formula	case	method	remark	change in zero-point energy on sublimation [kJ/mol]
solid Re(C5HMe4)O3 (C5HMe4 has SMILES Cc1c(C)c(C)[cH-]c1C)	molecular crystal, space group P21/c	rev-vdW-DF2	this method missed its lab check on differences between like compounds	-3.9